r2SCAN+U gives RbMnNpO6 in P312 a magnitude of e²qQ/h at the Mn site of 2.73 MHz, a Mn NQR frequency ν_NQR (highest line) of 0.820 MHz, an EFG tensor eigenvalue Vzz for O of 5.41 ×10²¹ V/m², a (Vxx − Vyy)/Vzz at the O site of 0.84, a magnitude of e²qQ/h at the O site of 3.35 MHz and an O NQR frequency ν_NQR (highest line) of 0.910 MHz.